1. hexagonal MoPt3Ni3 (space group P63/m), substitutional Pd impurity at the Ni site (Pd_{Ni}), substitution level 1/12: HSE06 electronic density of states near the Fermi level (within about 0.4 eV) 0.523 states/eV per atom